{"compound": "CaZn2(PO4)2", "space_group": "P-1", "method": "r2SCAN", "distance to the next valence band [eV]": 0.07}
{"compound": "NiPtO4", "space_group": "Cmmm", "method": "r2SCAN+U", "electrons per atom (filled shells, Ni 3d)": 8.1, "band centre from the Fermi level (filled shells, Ni 3d) [eV]": -3.22, "electrons per atom (filled shells, Pt 5d)": 7.2, "band centre from the Fermi level (filled shells, Pt 5d) [eV]": -4.95, "electrons per atom (filled shells, O 2p)": 4.9, "band centre from the Fermi level (filled shells, O 2p) [eV]": -3.63}
{"compound": "CaBe2Ge2-type Ir2HoSi2", "method": "r2SCAN", "states at the Fermi level [per eV per atom]": 0.43}
{"compound": "InMg3Ba4", "space_group": "P4/mmm", "method": "r2SCAN", "wavelength (dip in reflectance) [nm]": 690, "reflectance (dip in reflectance) [%]": 49}
{"compound": "NbSc3", "space_group": "I4/mmm", "method": "r2SCAN", "interband ε2 (0.5 eV)": 69, "interband ε2 (0.75 eV)": 68, "interband ε2 (1 eV)": 51, "interband ε2 (1.25 eV)": 39, "interband ε2 (1.5 eV)": 29, "interband ε2 (2 eV)": 17}
{"compound": "AlCuPdLa", "space_group": "R3m", "method": "r2SCAN", "mean Bader charge (La) [e]": 1.49, "mean Bader charge (Pd) [e]": -1.78, "mean Bader charge (Cu) [e]": -0.92, "mean Bader charge (Al) [e]": 1.21}
{"compound": "CuLa4N2", "space_group": "Cmcm", "method": "r2SCAN", "volume [Å³/atom]": 23}
{"compound": "CuMg3La", "space_group": "P2_1/m", "method": "r2SCAN", "mean Bader charge (La) [e]": 1.07, "mean Bader charge (Mg) [e]": 0.54, "mean Bader charge (Cu) [e]": -2.69}